{"formula": "(110) surface of molybdenum, initially bare, with 14.3 nitrogen atoms added per square nanometer", "case": "recoil ejection of N from the surface, kick along the outward normal to the N atom, which has 2 N-Mo bonds to the surface and is outermost, 0.84 nm² cell at 0 K", "xc": "r²SCAN molecular dynamics", "remark": "not checked against measurements", "estimated outward kinetic energy of the ejected N atom after a recoil of 8.372 eV [eV]": 0.61, "estimated outward kinetic energy of the ejected N atom after a recoil of 9.88 eV [eV]": 2.45}